Computed values

## PbZnCo₂F₈ (P2/m)
r2SCAN+U results
distance to the next valence band of its spin: 0.06 eV

## Eu(OH)I (C2/m)
DFT (r2SCAN) results
distance to the next valence band of its spin: 0.00 eV